Calculations on a Vac_Pd⁰ center in sodium lutetium palladium oxide (NaLuPd₆O₈) in Pm3̄, No. 200 (pure-element reservoirs, 32-atom supercell) with HSE (remark: doubtful: it includes the strain energy of another functional's geometry) yield a formation enthalpy of 2.35 eV. Calculations on a Vac_Pt⁰ center (next to 3 S and 3 Se) in Pt3 S4 Se4 Sn1 in Cm, No. 8 (36 atoms/cell) with HSEsol (remark: doubtful: the cell, or its vacuum, may be too small for this result) yield a computed maximum gap around the Fermi energy of 0.533 eV and a computed electronic gap between occupied and empty levels of 0.533 eV. With PET-OMat-S (machine-learned potential), we obtain for Au3 Ba3 Ge1 In6 Si2 in Fmm2, No. 42 a B_0 of 49 GPa. With r²SCAN, we obtain for a (101̄0) slab of tantalum niobium carbide (Ta₂NbC₃) in P3̄m1, No. 164 (slab thickness = 10.9 Å) a vacuum work function of 4.22 eV.